{"compound": "orthorhombic CeLi4O4", "space_group": "Cmcm, orthorhombic", "method": "r²SCAN", "average electron effective mass [m0]": 23.00}
{"compound": "tetragonal Hf4MnPd3", "space_group": "P4/mmm, tetragonal", "method": "r²SCAN", "dNN(Hf–Mn) [Å]": 2.73, "dNN(Hf–Pd) [Å]": 2.86}